Calculated properties

Ce-doped o-ZrO2 (Pca2₁) at 12.5% cation substitution with clustered dopants (fully relaxed Zr28Ce4O64 supercell) was studied in HSE06 on r2SCAN+rVV10 geometries (remark: not checked against measurements), where its calculated electronic band gap (counting any defect levels) equals 3.9 eV.
W_In with added H near the a-HfO2/a-In3GaZn2O8 interface (d_int = 3.0 Å (in a-In3GaZn2O8, from interface #1)) was studied in TASK (remark: one site in one model; shallow levels aren't counted; the passivant doesn't stay bonded at the defect), where its most stable defect charge state with the Fermi energy at the amorphous In3GaZn2O8 valence-band edge equals 4 e and its equilibrium defect charge in the n-type limit, EF = EC of amorphous In3GaZn2O8 equals 1 e.
CHC(a) → CH(a) + C(a) on Ru(0001) precovered with 3.9 × 10¹⁴ N atoms/cm² (slab cell with a surface area of 1.02 nm²) was studied in harmonic transition-state theory on RPBE//rev-vdW-DF2 (remark: the layer rearranges into a higher form than its reference, and a lower one may exist; the search may have missed a lower arrangement of the layer), where its log10 k_fwd (s⁻¹) at 200 °C equals 0.2, its log10 k_fwd (s⁻¹) at 300 °C equals 2.4, its log10 k_fwd (s⁻¹) at 400 °C equals 4.0 and its 300 °C reverse rate constant per site at unit coverages, log10(k/s⁻¹) equals 5.1.
Within DFT (r2SCAN), a single water molecule incorporated molecularly or as two hydroxyl groups in amorphous indium gallium zinc oxide (In:Ga:Zn = 1:1:2) (at a site beside a void where it rests at charge 0 as two hydroxyls, with O bonded to Zn at 1.94 Å, Zn at 2.00 Å, In at 2.35 Å, and O bonded to Zn at 2.05 Å, In at 2.21 Å) (remark: a learned potential made the glass; not checked against measurements, and a related check on crystals missed; one site in one model; includes a lasting rearrangement of the glass) is found to have an energy difference ΔE (two hydroxyls minus intact molecule) of -0.89 eV.
The Va_O–Sn_Hf center in baddeleyite-type hafnium oxide (3-fold Hf-coordinated O site, mean distance 2.08 Å, total magnetic moment 1 μB for q = -1 and 0 μB for q = -2) was studied in hybrid DFT (HSE06), where its offset ΔQ of the potential energy curve minima for charge states -1 and -2 equals 2.14 amu^½ Å and its maximum ionic displacement between the -1 and -2 charge states equals 0.14 Å.
One He atom in amorphous Si3N4 (at one cell's bottleneck, in a ring of 4 Si and 4 N atoms, centred 1.75 Å from the nearest atom of the undisturbed glass, closest contact He to N 1.98 Å, at the transition state) was studied in r2SCAN+rVV10 (remark: a learned potential made the glass), where its highest harmonic normal-mode frequency of the gas species with the glass network fixed equals 1020 cm-1 and its 2nd highest harmonic vibrational wavenumber of the guest in the rigid glass equals 670 cm-1.
Within hybrid DFT (HSE06), N on O's site in a stack of monoclinic HfO2(010) between Mo(110) electrodes with 5.6 more O per nm² (1.7 Å from the electrode's outer plane at interface 1, at a site bonded to 2 Hf + 1 Mo, 9.4×10¹³ per cm²) (remark: one site in one model; not checked against measurements) is found to have a formation energy with EF at the electrode Fermi level, relative to N2 and O2 molecules of 3.01 eV.
Within hybrid DFT (HSE06), a complex of Cl with a Si dangling bond (back-bond atoms: Ge, O, Si) near the interface of HfO2/SiO2 on Si0.75Ge0.25(001) held at the in-plane lattice constant of Si (0.6 Å into the Si0.75Ge0.25 from interface 1, its upper (001) face against SiO2) (remark: one site in one model) is found to have a total spin moment in charge state 0 of 0.00 μ_B, a shortest interatomic distance from the Cl atom to a bonded neighbour, Si, charge state 0 of 2.078 Å and a partial charge of the chlorine atom from intrinsic atomic orbitals, charge state 0 of -0.28 e.
the gas-phase ion-pair formation e⁻ + MoOCl(OMe) → MoO(OMe)⁺ + Cl⁻ + e⁻ was studied in CCSD(T)//ωB97X-D3(BJ) (remark: not checked against measurements; some of this molecule's thresholds have a large triples correction), where its Eth (thermochemical, 0 K) equals 8.46 eV.
a vacancy of Pt in free-standing monolayer 1T-PtS2 was studied in r2SCAN+rVV10+SOC (remark: an unsure charge correction; such values missed their lab check), where its E(-1/-2) - E_VBM equals 2.55 eV, its E_CBM - E(-1/-2) equals -0.54 eV and its vacuum-referenced (-1/-2) charge transition level equals -4.05 eV.
the ligand exchange [NbO(OH)3(H2O)2] + C5H8O2 → [NbO(C5H7O2)(OH)2(H2O)] + 2 H2O in water (ligand, in any protonation state: acetylacetonate) was studied in ωB97M-V/SMD//B3LYP-D4 with no outer waters (remark: not checked against measurements, and ωB97M-V/SMD's mean absolute error on binding constants is 8.1 log units), where its common logarithm of the reaction equilibrium constant at 25 °C equals 6.3 and its ΔrG° at 25 °C equals -36.1 kJ/mol.
Within rev-vdW-DF2, SiCH2CHCH2 adsorbed on the Co/Si-terminated CoSi2(110) surface (remark: this method missed its lab check) is found to have a formation energy relative to CH4(g), SiH4(g) and H2(g) of 1.73 eV.
Within PBE0-D3(BJ) on r2SCAN+rVV10 geometries, the reaction Si-H + H2O → Si-OH + H2 of one molecule with one Si-H bond in hydrogenated amorphous silicon carbonitride (SiCN:H) with 21% H (modelled as Si46N32C26H28) (at one 1.48 Å bond picked as typical, with the attacked Si bonded to 1 H, 1 N and 2 C, and the leaving H to 1 Si) (remark: the same calculation in r2SCAN+rVV10 missed its lab check on reaction energies; the glass is a bond-switching model; this glass's gap and easiest reactions may be those of defects) is found to have a ΔE_rxn (vs. free molecule + empty glass, by-product removed to the gas phase, negative = favourable) of -0.70 eV.
Within DFT (r2SCAN), an O atom (bonded to 3 In and 1 Zn; 3.14 Å from the defect) at an O vacancy holding one H (charge -1; as H on metal; the missing O was bonded to 1 In, 1 Ga and 1 Zn; nearest metals Zn at 1.6 Å, In at 2.0 Å, Ga at 2.5 Å, Zn at 3.1 Å and Zn at 3.5 Å) in amorphous InGaZnO4 generated with a cooling rate of 270 K/ps (remark: not checked against measurements; a learned potential made the glass; it may ionize in a larger cell; metals trap two of the electrons, and in HSE06 such forms are almost never as stable as charge +1; includes a lasting rearrangement of the glass; without the cell's charged background, about 0.2 eV higher per unit of positive charge; with the core hole its sign may differ) is found to have an initial-state chemical shift of the O 1s binding energy from its mean in the defect-free film of 0.35 eV and an O 1s binding energy shift in the initial-state approximation, relative to the same atom without the defect of -0.03 eV.
Within ωB97M-V//ωB97X-D3(BJ), the ligand-exchange channel of the gas-phase Rh(CH2CHCH2)(CO)2 + SiH3N(CH3)2 reaction leading to Rh(N(CH3)2)(CO)2 + SiH3CH2CHCH2 is found to have an Eckart-barrier tunneling enhancement factor at the highest saddle point at 100 °C of 1, an Eckart-barrier tunneling enhancement factor at the highest saddle point at 200 °C of 1, an Eckart-barrier tunneling enhancement factor at the highest saddle point at 300 °C of 1 and an Eckart-barrier tunneling enhancement factor at the highest saddle point at 400 °C of 1.
Within HSE06-D3//r2SCAN+rVV10, InMe3 adsorbed on Si(100)-(2×1), with one Cl on each dimer atom (coverage 0.85 per nm², reacted: split into InC2H6Cl (with Cl from the surface, unbound) and CH3 (on Si), 1 In-C bond opened) (remark: not checked against measurements; other products may be lower) is found to have a reactive adsorption energy from the gas (negative if exothermic) of -1.43 eV.